First-principles data

formula & space group & functional & result \\
\hline
Pb2 Ru1 & I4/mcm, No. 140 & hybrid DFT (HSE06) & electronic density of states near the Fermi level (within about 0.4 eV) 0.551 states/eV per atom; polycrystalline shear modulus in the Voigt-Reuss-Hill approximation 45.66 GPa; Young's modulus (Voigt–Reuss–Hill average) 119.5 GPa; C$_{11}$ 181.1 GPa; C$_{12}$ 77.20 GPa; C$_{13}$ 64.51 GPa \\
As5 Au1 In4 & Imm2, No. 44 & BEEF-vdW & electronic density of states near the Fermi level (within about 0.4 eV) 0.443 states/eV per atom \\
C2 N2 Ti1 Zr7 & Imm2, No. 44 & DFT (r2SCAN) & electronic density of states near the Fermi level (within about 0.4 eV) 0.572 states/eV per atom; highest Gamma-point phonon wavenumber of the calculated cell 594.4 cm⁻¹; alloy formation enthalpy from the Cmmm parent compounds Zr$_{4}$CN and Ti$_{4}$CN 27.79 meV per atom \\
MoAl5 & P6322 & DFT (LDA) & electronic density of states near the Fermi level (within about 0.4 eV) 0.195 states/eV per atom \\